Calculated properties

crystal; system; functional; remark; E_des(etch product) [eV]
InF₃(01-12) surface; reaction In(C2H5)* + 2 F* → In vacancy + InF2(C2H5)(g) at a top In atom (originally bonded to 6 F), in-plane supercell area: 1.17 nm2; ωB97M-V//r2SCAN+rVV10; "not checked against measurements; a state may be metastable"; 3.80